Computed values

HSE06@PBE run on LiNaS2 [P3m1, trigonal] finished: computed smallest direct gap = 2.066 eV
rigid-ion Morse (force field) run on Zr2SrBaO6 [Amm2, orthorhombic] (remark: doubtful) finished: Voigt–Reuss–Hill shear modulus = 101.7 GPa, E_VRH = 256.8 GPa, Voigt-Reuss-Hill Poisson ratio ν_VRH = 0.263, longitudinal sound velocity vl (polycrystalline) = 7.428 km/s, S-wave velocity of the polycrystalline material = 4.210 km/s, θD^el = 570.6 K
LDA run on NiSiAs [F-43m, cubic] finished: unit-cell parameter a = 5.593 Å, theoretical density = 6.138 g/cm^3, mean nearest-neighbour distance = 2.422 Å
LDA (VWN) run on 3R graphite (C), started as C2/m (remark: doubtful: it includes the strain energy of another functional's geometry) finished: energy relative to the P63/mmc phase = 0.22 meV atom⁻¹